First-principles data

According to HSE, Al3Ga2NPAs3 [Cm] has an electron band mass of 0.15 m_e. At the r2SCAN+rVV10 level, Rb₂MnF₅Br [I4mm, no. 107] shows an electron band mass of 1.20 m_e. At the HLE17 level, Pb4SSe2Te [P4/mmm] shows an electron band mass of 0.20 m_e. According to r2SCAN+D4, TeSO4 [Ima2] has an electron band mass of 0.62 m_e.